With r²SCAN+U (on a learned potential's structures, which DFT didn't relax again where its forces were small, with any size correction from that potential's own relaxations), we obtain for MnIn(PO₄)₂ [C2/m, monoclinic] (ion: H, by: interstitial, directions: 1) a diffusion barrier of interstitial hydrogen along the most favourable path of 0.21 eV. Calculations on MnFeO₂ [C2/m, monoclinic] (ion: H, by: interstitial, directions: 1) with r²SCAN+U (on a learned potential's structures, which DFT didn't relax again where its forces were small, with any size correction from that potential's own relaxations) (remark: here with no correction for the supercell's size) yield a diffusion barrier of interstitial hydrogen along the most favourable path of 0.37 eV.